First-principles data

formula & system & method & remark & effective formation energy for the stoichiometric composition of the bulk at 300 °C, relative to that bulk [eV] \\
\hline
surface Si vacancy on Si-terminated PdSi(100) (MnP structure) & bulk-truncated surface & RPBE & not checked against measurements; another, rearranged cut of this plane is lower; this ideal face wouldn't be stable in equilibrium & 0.03 \\
the Si adatom on Ca/Si-terminated R-3m CaSi2(10-11) & ideal cut, lowest-energy termination & RPBE & not checked against measurements; uses lower magnetic states in which it wasn't relaxed; this ideal face wouldn't be stable in equilibrium & -0.45 \\